Crystal & System & Functional & Remark & Elastic constant C$_{44}$ [GPa] & Elastic constant C$_{55}$ [GPa] & Elastic constant C$_{66}$ [GPa] \\
\hline
Nd-doped polar orthorhombic ZrO$_2$ (Pca2₁) with Nd on 6.25% of cation sites and charge-compensating vacancies on 1.56% of O sites & (111) film at +2% biaxial strain, one quasi-random Zr30Nd2O63 cell, single domain, axis 1 the long one and 3 along the polarization as counted from fluorite & r2SCAN+rVV10 & not checked against measurements & 74 & 55 & 87 \\
polar orthorhombic (Pca21) Hf$_{0.5}$Zr$_{0.5}$O$_2$ with Y on 3.12% of the cation sites and F on 1.56% of the anion sites & stress-free, one quasi-random Zr16Hf15YO63F cell, single domain, axis 1 the long one and 3 along the polarization as counted from fluorite & DFT (PBEsol) & not checked against measurements & 85 & 86 & 123 \\
polar orthorhombic (Pca21) ZrO$_2$ with Al on 6.25% of the cation sites and Cl on 3.12% of the anion sites & stress-free, one quasi-random Zr30Al2O62Cl2 cell, single domain, axis 1 the long one and 3 along the polarization as counted from fluorite & r2SCAN+rVV10 & not checked against measurements & 81 & 61 & 101 \\
polar orthorhombic (Pca21) ZrO2 with Na on 6.25% of the cation sites and compensating vacancies on 4.69% of the O sites & stress-free, one quasi-random Zr30Na2O61 cell, single domain, axis 1 the long one and 3 along the polarization as counted from fluorite & DFT (PBEsol) & not checked against measurements & 64 & 65 & 88 \\
polar orthorhombic (Pca21) ZrO2 with La on 12.5% of the cation sites and W on 6.25% of the cation sites & stress-free, one quasi-random Zr26La4W2O64 cell, single domain, axis 1 the long one and 3 along the polarization as counted from fluorite & r2SCAN+rVV10 & not checked against measurements & 70 & 61 & 90 \\
polar Pca2₁ ZrO$_2$ with cation-site fractions of 3.12% Ga and 3.12% V & stress-free, one quasi-random Zr30GaVO64 cell, single domain, axis 1 the long one and 3 along the polarization as counted from fluorite & DFT (PBEsol) & not checked against measurements & 72 & 68 & 100 \\
polar orthorhombic Pca21 phase of HfO$_2$ with selenium on 1.56% of the anion sites & stress-free, Hf32O63Se cell, single domain, axis 1 the long one and 3 along the polarization as counted from fluorite & r2SCAN+rVV10 & not checked against measurements & 92 & 96 & 135 \\
polar Pca2₁ Hf$_{0.5}$Zr$_{0.5}$O$_2$ with cation-site fractions of 3.12% Si and 3.12% Ce & stress-free, one quasi-random Hf15Zr15SiCeO64 cell, single domain, axis 1 the long one and 3 along the polarization as counted from fluorite & r2SCAN meta-GGA & not checked against measurements & 87 & 83 & 118 \\
Li-doped polar orthorhombic Hf$_{0.5}$Zr$_{0.5}$O$_2$ (Pca2₁) with Li on 6.25% of cation sites and charge-compensating vacancies on 4.69% of O sites & stress-free, one quasi-random Hf15Zr15Li2O61 cell, single domain, axis 1 the long one and 3 along the polarization as counted from fluorite & r2SCAN meta-GGA & not checked against measurements; the polar phase is strongly distorted & 66 & 58 & 77 \\
polar orthorhombic (Pca21) HfO2 with La on 3.12% of the cation sites, Y on 3.12% of the cation sites and compensating vacancies on 1.56% of the O sites & stress-free, one quasi-random Hf30LaYO63 cell, single domain, axis 1 the long one and 3 along the polarization as counted from fluorite & DFT (PBEsol) & not checked against measurements & 86 & 83 & 118 \\
polar orthorhombic (Pca21) Hf$_{0.75}$Zr$_{0.25}$O$_2$ with Ge on 3.12% of the cation sites & stress-free, one quasi-random Hf23Zr8GeO64 cell, single domain, axis 1 the long one and 3 along the polarization as counted from fluorite & DFT (PBEsol) & not checked against measurements & 85 & 81 & 122 \\
polar orthorhombic (Pca21) HfO2 with Li on 6.25% of the cation sites and compensating vacancies on 4.69% of the O sites & stress-free, one quasi-random Hf30Li2O61 cell, single domain, axis 1 the long one and 3 along the polarization as counted from fluorite & DFT (PBEsol) & not checked against measurements & 65 & 55 & 76 \\
polar Pca2₁ HfO$_2$ with cation-site fractions of 3.12% La and 3.12% V & stress-free, one quasi-random Hf30LaVO64 cell, single domain, axis 1 the long one and 3 along the polarization as counted from fluorite & r2SCAN+rVV10 & not checked against measurements & 89 & 81 & 122 \\
polar orthorhombic (Pca21) ZrO$_2$ with Sc on 6.25% of the cation sites and Cl on 3.12% of the anion sites & stress-free, one quasi-random Zr30Sc2O62Cl2 cell, single domain, axis 1 the long one and 3 along the polarization as counted from fluorite & r2SCAN+rVV10 & not checked against measurements & 81 & 83 & 117 \\
polar orthorhombic (Pca21) Hf0.5Zr0.5O2 with Y on 9.38% of the cation sites and V on 9.38% of the cation sites & stress-free, one quasi-random Hf13Zr13Y3V3O64 cell, single domain, axis 1 the long one and 3 along the polarization as counted from fluorite & HSE06 hybrid DFT & not checked against measurements; the polar phase is strongly distorted & 56 & 17 & 64 \\
polar orthorhombic (Pca21) Hf0.5Zr0.5O2 with La on 9.38% of the cation sites and V on 9.38% of the cation sites & stress-free, one quasi-random Hf13Zr13La3V3O64 cell, single domain, axis 1 the long one and 3 along the polarization as counted from fluorite & DFT (PBEsol) & not checked against measurements; the polar phase is strongly distorted & 55 & 23 & 57 \\
polar orthorhombic (Pca21) ZrO2 with Sn on 6.25% of the cation sites & (111) film at +2% biaxial strain, one quasi-random Zr30Sn2O64 cell, single domain, axis 1 the long one and 3 along the polarization as counted from fluorite & r2SCAN meta-GGA & not checked against measurements & 79 & 46 & 93 \\
polar orthorhombic (Pca21) ZrO$_2$ with Y on 3.12% of the cation sites and H on 1.56% of the anion sites & stress-free, one quasi-random Zr31YO63H cell, single domain, axis 1 the long one and 3 along the polarization as counted from fluorite & r2SCAN meta-GGA & not checked against measurements & 84 & 81 & 117 \\
polar Pca2₁ HfO$_2$ with cation-site fractions of 6.25% Si and 6.25% Ti & stress-free, one quasi-random Hf28Si2Ti2O64 cell, single domain, axis 1 the long one and 3 along the polarization as counted from fluorite & DFT-LDA & not checked against measurements; the polar phase is strongly distorted & 74 & 36 & 93 \\